Calculated properties

Task: estimate the r2SCAN+rVV10 result for Pca2₁ HfO2 with 6.25% Ce on the cation sites (no applied stress, one SQS realization with cell contents Hf30Ce2O64).
Answer: effective coordination number of Ce 6.7, mean bond distance of Ce to its bonded neighbours 2.260 Å, effective coordination number of Hf 6.8, mean bond distance of Hf to its bonded neighbours 2.134 Å, effective coordination number of O 3.4 and mean bond distance of O to its bonded neighbours 2.138 Å

Q: What does r2SCAN+rVV10 give for Pca2₁ ZrO2 with 12.5% Ce on the cation sites ((111)-oriented film at -2% biaxial strain, single Zr28Ce4O64 special quasirandom structure)?
A: The effective coordination number of Ce is 6.8, the mean bond distance of Ce to its bonded neighbours is 2.263 Å, the effective coordination number of Zr is 6.7, the mean bond distance of Zr to its bonded neighbours is 2.137 Å, the effective coordination number of O is 3.4 and the mean bond distance of O to its bonded neighbours is 2.147 Å.

Q: What does r2SCAN+rVV10 give for t-phase ZrO2 (space group P42/nmc) with 6.25 cation% Ce (film constrained in plane to the (001) net of the polar phase, biaxially strained by +2%, own lowest-energy orientation, alloy modeled by one Zr30Ce2O64 SQS) (remark: the tetragonal cell is distorted, and is tetragonal only on average)?
A: The effective coordination number of Ce is 6.6, the mean bond distance of Ce to its bonded neighbours is 2.258 Å, the effective coordination number of Zr is 6.4, the mean bond distance of Zr to its bonded neighbours is 2.137 Å, the effective coordination number of O is 3.3 and the mean bond distance of O to its bonded neighbours is 2.146 Å.

Q: What does r2SCAN+rVV10 give for t-phase Hf0.5Zr0.5O2 (space group P42/nmc) with 6.25 cation% Ce (film constrained in plane to the (111) net of the polar phase, biaxially strained by -1%, own lowest-energy orientation, alloy modeled by one Hf15Zr15Ce2O64 SQS)?
A: The effective coordination number of Ce is 7.6, the mean bond distance of Ce to its bonded neighbours is 2.291 Å, the effective coordination number of Hf is 6.6, the mean bond distance of Hf to its bonded neighbours is 2.138 Å, the effective coordination number of Zr is 6.7 and the mean bond distance of Zr to its bonded neighbours is 2.156 Å.

Task: estimate the r2SCAN+rVV10 result for Pca2₁ HfO2 with 6.25% Ce on the cation sites ((111)-oriented film at 0% biaxial strain, single Hf30Ce2O64 special quasirandom structure).
Answer: effective coordination number of Ce 6.7, mean bond distance of Ce to its bonded neighbours 2.261 Å, effective coordination number of Hf 6.8, mean bond distance of Hf to its bonded neighbours 2.135 Å, effective coordination number of O 3.4 and mean bond distance of O to its bonded neighbours 2.139 Å